First-principles data

crystal  system  theory  remark  quadrupole coupling C_Q of ¹⁷O [MHz]
a-InGaZnO4 obtained at a quenching rate of 3 K ps⁻¹  O atom (bonded to 2 In and 1 Ga at 1.87 to 2.19 Å), quenched sample no. 5, free of defects  LAK on r2SCAN geometries  such values missed their lab check; a learned potential made the glass  5.24